[LAK ΔSCF on r2SCAN geometries] low-density a-InGaZnO₄ (ρ = 5.24 g/cm³), In atom (neighbours O at 2.02, 2.04, 2.12 and 2.13 Å; nearest metal Ga at 3.17 Å; 2.48 Å from the defect) at an O vacancy (charge +2; the missing O was bonded to 1 In, 2 Ga and 1 Zn; nearest metals Ga at 1.9 Å, Ga at 2.0 Å, Zn at 2.1 Å, In at 2.5 Å and Zn at 3.7 Å) (remark: not checked against measurements; a learned potential made the glass; includes a lasting rearrangement of the glass; without the cell's charged background, about 0.2 eV higher per unit of positive charge): In 3d core-level binding energy shift relative to the In average in the defect-free film = 0.55 eV